Computed values

PBE run on ordered Sn0.75Ge0.25O2 [Cmmm], neutral vacant Sn site (site 2 of 2), 24-atom host supercell finished: net spin moment of the cell = 4 μB, largest spin moment on one atom = 0.474 μB
r2SCAN run on ZrO2 [P42/nmc], Sc substituting for Zr, 1 in 8 finished: net spin moment of the cell = 1 μB, largest spin moment on one atom = 0.079 μB